Calculated properties

hybrid DFT (HSE06) run on wurtzite GaN, palladium incorporated on the gallium sublattice (Pd(Ga)), charge 0, spin 3/2, about C3v symmetry, nucleus: Ga with 4 N at 1.94 to 1.95 Å, 3.21 Å from the atom with the most spin, mean of 3 alike (remark: the isotropic part lacks core polarization) finished: isotropic ⁶⁹Ga hyperfine coupling a = -8.31 MHz, axial ⁶⁹Ga hyperfine coupling b (A∥ = a + 2b) = 0.73 MHz
rev-vdW-DF2//r2SCAN+rVV10 run on CO/SrO-terminated tetragonal SrTiO₃(001) (clean), adsorbed without dissociation, 0.83/nm² (remark: the real surface's reconstruction is left out; a bond of the surface opens) finished: adsorption energy (negative if bound) = -1.07 eV
LDA on r2SCAN+rVV10 geometries run on FE PbTiO₃ (tetragonal, P4mm, (001) orientation) between the Ni-terminated faces of two NiAl(001) electrodes shorted together, 16-cation-plane film, TiO₂-terminated at the bottom and PbO-terminated at the top, NiAl (CsCl type) strained to the film in-plane lattice, sharp interfaces, single domain (remark: not checked against measurements) finished: energy difference between the polarities (polarized up minus down) = 0.02 J/m²
HSE06 on r2SCAN geometries run on amorphous 1:4:1 indium-gallium-zinc oxide, Ga atom (bonded to 4 O and 1 H; to 4 O without the defect; 1.84 Å from the defect) at an O vacancy holding two H (charge 0; as two H on metals; the missing O was bonded to 1 In, 1 Ga and 2 Zn; nearest metals Zn at 1.9 Å, Zn at 2.0 Å, In at 2.2 Å, Ga at 2.3 Å and Ga at 3.6 Å) (remark: such values missed their lab check; a learned potential made the glass; includes a lasting rearrangement of the glass) finished: quadrupole coupling C_Q of ⁷¹Ga = -14.2 MHz
binary-encounter-Bethe (BEB) theory on G0W0 levels//ωB97X-D3(BJ) run on gaseous Nb(O)H, name: hydridooxoniobium (remark: not checked against measurements) finished: electron-impact ionization rate coefficient (Maxwellian electrons, kT = 2 eV) = 6.5e-16 m³/s, electron-impact ionization rate coefficient (Maxwellian electrons, kT = 3 eV) = 3.7e-15 m³/s, electron-impact ionization rate coefficient (Maxwellian electrons, kT = 5 eV) = 1.8e-14 m³/s, electron-impact ionization rate coefficient (Maxwellian electrons, kT = 10 eV) = 7.1e-14 m³/s
ωB97M-V//r2SCAN+rVV10 run on SiH2(NHtBu)2 adsorbed on Si(100)-(2×1), with one NH2 and one H on each dimer, and every NH2 on the same side of the row, adsorbed without dissociation, 0.42/nm² (remark: not checked against measurements) finished: adsorption energy (negative if bound) = -0.73 eV
r2SCAN+rVV10 run on a free-standing (101) film of 6 cation layers cut from tetragonal (P42/nmc) ZrO2, indexed on a 3.6 × 3.6 × 5.2 Å cell, bare, doped with 1 Ta for Zr and 1 N for O per 45 Å² cell, dopants in the outermost cation layer (remark: this method missed its lab check) finished: segregation energy from the film's middle (negative if favorable) = -0.232 eV per Ta
rev-vdW-DF2 run on the reaction Co(EtCp)2* → Co(cyclo[C(CHCH3)CHCHCHCH])(EtCp)* + H* on Si-terminated CoSi2(111) precovered with 2.7 N(CH3)2 per nm², 1.49 nm² cell finished: C-H distance in the transition state (breaking bond) = 1.62 Å, magnitude of the transition state's imaginary frequency (rigid slab) = 1079 cm-1, net Bader charge on the adsorbate in the transition state = 0.01 e, zero-point correction to the forward barrier = -0.17 eV
RPBE-D3//r2SCAN+rVV10 run on Ta(NtBu)(NEt2)3 adsorbed on bare Si0.5Ge0.5(100), with buckled dimers (p(2×2)), coverage 0.41 per nm², intact (remark: the same calculation in r2SCAN+rVV10 missed its lab check; partly dissociated, with a bond stretched by over 18%; one random arrangement of the alloy) finished: adsorption energy (negative if bound) = -1.89 eV
DD-r2SCAN run on C (space group Fd-3m, No. 227), silver on a lattice site (Ag(C)), N↑ − N↓ equivalent to 1 μB at q = +2 and 2 μB at q = +1 (remark: the spin is unsure) finished: transition level above valence band (+2/+1) = 0.47 eV, transition level below conduction band (+2/+1) = 5.12 eV
rev-vdW-DF2 run on dissociation of adsorbed N₂H₄ into adsorbed NH₂NH and H on Mo(110) at an EtCp precoverage of 2.3 nm⁻², surface cell area 1.75 nm² finished: N-H distance in the transition state (breaking bond) = 1.28 Å, magnitude of the transition state's imaginary frequency (rigid slab) = 1140 cm-1, net Bader charge on the adsorbate in the transition state = -0.28 e, zero-point correction to the forward barrier = -0.16 eV
r2SCAN on r2SCAN+rVV10 geometries run on clean GaAs(110), Cl atom (in Cl2HSi; bonded to Si; one of 2 alike) of reacted SiHCl3 (split into Cl2HSi (on As) and Cl (on Ga)), at a coverage of 0.74/nm² (remark: other products may be lower) finished: Bader charge of Cl (ground state) = -0.73 e, Bader charge of Cl (with the core hole, counting its charge) = 0.02 e, adsorbate's gain of Bader electrons with the core hole (which overstates the charge transfer) = 0.47, range of the initial-state Cl 2p3/2 shifts over the like atoms (highest less lowest) = 0.28 eV
DFT (r2SCAN) run on amorphous 1:2:1 indium-gallium-zinc oxide, Zn atom (with a share of the trapped electrons; neighbours O at 1.95, 1.97 and 2.00 Å; nearest metal In at 2.64 Å; 5.17 Å from the defect) at interstitial H (charge -1; as a hydroxyl; nearest metals In at 2.6 Å, In at 2.6 Å, Ga at 2.7 Å, Ga at 2.8 Å and Ga at 3.0 Å) (remark: a learned potential made the glass; metals trap two of the electrons, and in HSE06 such forms are almost never as stable as charge +1; includes a lasting rearrangement of the glass) finished: gain of s electrons in the atom's sphere (relative to the same atom without the defect) = 0.05
PBEsol on HSE06 geometries run on monoclinic ZrO₂ (space group P2₁/c, No. 14), vacancy–niobium defect pair (V(O)–Nb(Zr)), charge 0, spin 1/2, on the O site with 4 Zr at a mean 2.21 Å, about C1 symmetry, nucleus: Nb with 6 O at 2.04 to 2.26 Å, part of the defect and with the most spin (remark: transition-metal guests' couplings missed their lab check; the orbital term is left out, and may be large) finished: axial ⁹³Nb hyperfine coupling b (A∥ = a + 2b) = -74.1 MHz
hybrid DFT (HSE06) run on α-quartz SiO₂, vacancy–sulfur defect pair (V(O)–S(O)), charge +1, spin 1/2, about C1 symmetry, nucleus: S with 2 Si at 2.10 Å, part of the defect, 2.1 Å from the atom with the most spin (remark: this charge is never the stable one; the sign means little, as η is near 1) finished: quadrupole coupling eQVzz/h of ³³S = 22.1 MHz, field-gradient asymmetry η = 0.95
B3LYP-D4/C-PCM with no outer waters run on aqueous [Mn(C₂H₄NO₂)(OH)(H₂O)₃] complex, distorted octahedral, sextet, ligand bound by 1 amine N and 1 carboxyl O; ligand, in any protonation state: glycinate finished: O-H bond length of the most positive H = 0.971 Å, zero-point energy = 398.4 kJ/mol, coordination number of Mn = 6
RPBE run on single Cr adatom at an A step (with a square microfacet) of Ni(111) finished: distance to the nearest Ni atom (at the step's foot) = 2.49 Å, Bader charge (at the step's foot) = 0.62 e, magnitude of its Hirshfeld spin moment (at the step's foot) = 3.88 μB
HSE06 on r2SCAN geometries run on MgZnO₂ (Pmc21) with 6.25% of the Mg sites occupied by Ta (1.3×10²¹ cm⁻³), ordered alloy, periodic array of neutral dopants, at the undoped r2SCAN lattice, site symmetry 1, no spin-orbit coupling (remark: not checked against measurements; another form is close in energy, and other methods may prefer it) finished: band velocity relative to the undoped band's (corrected for the array's band folding, at the Fermi surface) = 0.82, spectral weight kept by the unfolded band (at the Fermi surface) = 78 %, share of the band on Ta (at the Fermi surface) = 15 %, share of the band on the replaced atom before doping (at the Fermi surface) = 0.6 %
HSE06//r2SCAN+rVV10 run on I/InP(110) with 2.7 I atoms nm⁻² adsorbed on the originally clean surface, reaction HI(g) → I(surface) + 1/2 H2(g), 1.47 nm² surface cell (remark: r2SCAN+rVV10 missed its lab check on metals; a rebuilt layer, which a real surface needn't reach) finished: mean reaction energy (from zero up to this coverage) = -1.10 eV
HISS run on C_O near the a-SiO₂/a-InGaZnO₄ interface, 1.7 Å deep in a-InGaZnO₄, measured from interface 1 (remark: one site in one model; the glass itself may hold the carrier; includes a wider rearrangement of the stack; an unsure charge correction; its depth differs with its charge; the same calculation in HSE06 missed its lab check) finished: transition level above valence band of amorphous InGaZnO4 (+6/+4) = 3.22 eV
RPBE run on diffusion of the interstitial Cu in bulk rock-salt ZrN (remark: not checked against measurements) finished: migration barrier = 0.70 eV
DFT (r2SCAN) run on 3C-SiC (space group F-43m, No. 216), tungsten incorporated on the silicon sublattice (W(Si)), N↑ − N↓ equivalent to 0 μB at q = +2 and 1 μB at q = +1 (remark: such values missed their lab check) finished: relaxation energy (charge +2, from the geometry of charge +1) = 0.30 eV, Huang Rhys factor (charge +2, from the geometry of charge +1) = 3.5, effective phonon energy (charge +2, along the +2/+1 configuration coordinate) = 77 meV, relaxation energy (charge +1, from the geometry of charge +2) = 0.29 eV, Huang Rhys factor (charge +1, from the geometry of charge +2) = 3.5, effective phonon energy (charge +1, along the +2/+1 configuration coordinate) = 76 meV
harmonic transition-state theory on rev-vdW-DF2 run on reaction Rh(MeCp)(chd)* → Rh(chd)* + (MeCp)* on Rh(100), chd: 1,3-cyclohexadiene (remark: this method missed its lab check on barriers; the path may rise further; only an estimate, as no saddle converged) finished: log10 of the backward rate constant in s⁻¹ (300 °C, per site at unit coverages) = -14.6, log10 of the reaction probability per collision from the gas (300 °C) = 0.0
DFT (r2SCAN) run on substitutional B on the Si site with added H near the Si₄O₅N₂/Si(001) interface, 1.1 angstroms inside the silicon from interface 1 (remark: one site in one model; not checked against measurements) finished: binding energy (positive if bound) relative to interstitial H 5.5 Å into the Si (Fermi level at the VBM of Si) = 1.54 eV, binding energy (positive if bound) relative to interstitial H 5.5 Å into the Si (Fermi level at mid-gap of Si) = 2.29 eV, binding energy (positive if bound) relative to interstitial H 5.5 Å into the Si (Fermi level at the CBM of Si) = 1.98 eV
RPBE//rev-vdW-DF2 run on adsorbed N₂ on Ir(111) with preadsorbed O at 9.7 atoms/nm², surface cell area 1.03 nm² (remark: the same calculation in rev-vdW-DF2 missed its lab check on clean surfaces; the search may have missed a lower arrangement of the layer) finished: adsorption energy (negative if bound) = 0.07 eV
HSE06 ΔSCF run on non-crystalline HfO₂ layer over a non-crystalline InGaZnO₄ underlayer, O atom (bonded to 1 Ga at 1.85 Å, 1 Zn at 1.96 Å and 1 In at 2.15 Å; 2.6 Å from the defect's centre; 5.2 Å into the amorphous InGaZnO4 from the interface) at an O vacancy (charge 0; 6.3 Å into the amorphous InGaZnO4 from the interface) in a stack (remark: atoms' shifts narrowly missed their lab check; one small model of the interface; includes a wider rearrangement of the stack) finished: core-level O 1s binding-energy shift (relative to the mean line inside the amorphous InGaZnO4 without the defect) = -0.35 eV
DFT (r2SCAN) run on NiAl (space group Pm-3m, No. 221), vacancy-mediated migration of calcium, substitutional on the Al site, paired with V_Al (remark: in the lowest pair an atom of Ni has filled the Al vacancy and left its own site empty) finished: Bader charge of Ca (in the lowest state) = 1.20 e, magnetic moment of Ca (in the lowest state) = 0 μB, relaxation volume (in the lowest state) = 5.3 Å³, shortest Ca-Ni distance (in the lowest state) = 2.56 Å, shortest Ca-Al distance (in the lowest state) = 2.86 Å
hybrid DFT (HSE06) run on V_Ga + H near the Al₂O₃/In₀.₅Ga₀.₅As(001) interface with As termination, d = 5.4 Å into In₀.₅Ga₀.₅As, interface 1: upper As-term. In₀.₅Ga₀.₅As(001)/Al₂O₃ (remark: one site in one model) finished: net spin moment (charge state -1) = 1 μB, length of the H atom's shortest bond, to As (charge state -1) = 1.521 Å, intrinsic atomic orbital (IAO) charge of the H atom (charge state -1) = 0.03 e, largest Hirshfeld spin of one atom, on As (charge state -1) = 0.50 μB
DFT (r2SCAN) run on amorphous gallium-zinc oxide (5:1 Ga:Zn), Ga atom (neighbours O at 1.85, 1.86 and 1.88 Å; H at 1.55 Å; nearest metal Ga at 2.75 Å; 1.55 Å from the defect) at interstitial H (charge -1; as H on metal; nearest metals Ga at 1.5 Å, Ga at 2.5 Å, Ga at 2.8 Å, Ga at 2.9 Å and Ga at 2.9 Å) (remark: not checked against measurements; a learned potential made the glass; usually not the lowest form at this charge; includes a lasting rearrangement of the glass; without the cell's charged background, about 0.2 eV higher per unit of positive charge; with the core hole its sign may differ) finished: initial-state Ga 1s binding-energy shift (relative to its element's mean in the defect-free film) = -0.20 eV, initial-state Ga 1s binding-energy shift (relative to the same atom without the defect) = -0.19 eV
r2SCAN molecular dynamics run on bare Ru(0001), one impact of a neutral 75 eV Ar atom, incident along the normal, on a line that passes 0.77 Å from Ru at the top and 1.30 Å from Ru 2.0 Å below the top, slab at 0 K, depths below the host's highest atom, negative above it (remark: one trajectory, not a mean) finished: gain in potential energy (at 0.7 fs) = -0.03 eV, gain in potential energy (at 4.1 fs) = -0.02 eV, gain in potential energy (at 7.5 fs) = 0.16 eV, gain in potential energy (at 10.9 fs) = 1.34 eV, gain in potential energy (at 14.5 fs) = 11.10 eV, gain in potential energy (at 17.7 fs) = 37.42 eV
PBEsol on r2SCAN geometries run on single Ti impurity in porous organosilicate glass (SiCOH) with methyl groups numbering two-thirds of the Si atoms, charge state q = +1, electron chemical potential at midgap, average over the cells' most stable sites (remark: not checked against measurements; the glass is a bond-switching model) finished: solution energy (against bulk Ti) = 1.96 eV, solution energy (against a free Ti atom) = -3.86 eV
DFT (r2SCAN) run on Ta₄N₅ (space group I4/m, No. 87), titanium in an interstitial position (Tiᵢ) (remark: not checked against measurements) finished: solution energy (against bulk Ti) = -1.13 eV